{"compound": "amorphous InGaZnO4 with a low mass density of 5.24 g cm⁻³", "system": "In atom (bonded to 5 O; 3.44 Å from the defect) at interstitial H (charge -1; as H on metal; nearest metals Ga at 1.6 Å, Zn at 1.7 Å, In at 3.3 Å, Ga at 3.4 Å and In at 3.4 Å)", "method": "HSE06 on r2SCAN geometries", "remark": "such values missed their lab check, which had only other elements; a learned potential made the glass; usually not the lowest form at this charge", "nuclear quadrupole interaction constant C_Q(¹¹⁵In) [MHz]": -305}